Computed values

| Crystal | Case | Theory | Remark | Result |
|---|---|---|---|---|
| Mo_5 cluster on the clean TiC(100) surface | most stable three-dimensional or standing geometry | r2SCAN+rVV10 | - | minimum Mo-Mo interatomic distance in the cluster 2.49 Å; d_min(C_surf) 1.99 Å; qB(cluster) 1.02 e; ms of the cluster (Hirshfeld, net) 0.0 μ_B; adhesion energy relative to the free cluster frozen in its supported geometry (positive = bound) 12.05 eV |
| a 2-atom Mo cluster on TiN(111), with a full layer of NH in the places of the next N | lowest heaped or upright form | r2SCAN+rVV10 | an idealized termination | minimum Mo-Mo interatomic distance in the cluster 2.19 Å; d_min(N_surf) 2.00 Å; qB(cluster) 0.94 e; ms of the cluster (Hirshfeld, net) 2.7 μ_B; adhesion energy relative to the free cluster frozen in its supported geometry (positive = bound) 2.65 eV |